DFT results

rock-salt ScSe (Fm-3m) by DFT (PBEsol) => electronic density of states near the Fermi level (within about 0.2 eV) 0.635 states/eV per atom, average vF 6.317 10⁵ m/s
CrNbO4 (I-4m2, no. 119) by revTPSS => electronic density of states near the Fermi level (within about 0.2 eV) 0.073 states/eV per atom, spin polarization around the Fermi energy 72.18 %, max. atomic spin moment ms 2.784 Bohr magnetons